First-principles data

Task: estimate the DFT (r2SCAN) result for InAlSb2 (R3m) (-3% uniaxial strain along [0001]).
Answer: reciprocal of the direction-averaged inverse hole effective mass 0.279 m_e

Task: estimate the MACE-MPA-0+D3(BJ) (machine-learned potential) result for MnZn4S5 (#156) ((11-20) plane strained biaxially by -0.8%).
Answer: E_strained − E_unstrained 0.884 meV per atom and average in-plane stress (tensile positive) -0.893 GPa

Task: estimate the optB86b-vdW result for WTeMoO9 (#164) (ordering with P-3m1 symmetry, 100% of pairs unlike) (remark: doubtful: it includes the strain energy of another functional's geometry).
Answer: ΔE_f -1.73 eV per atom

Q: What does PET-MAD-S 1.6 (machine-learned potential) give for In6SbAs2P3 (#157) ((0001) plane strained biaxially by -1%)?
A: The average volume per atom is 27.6 A^3/atom.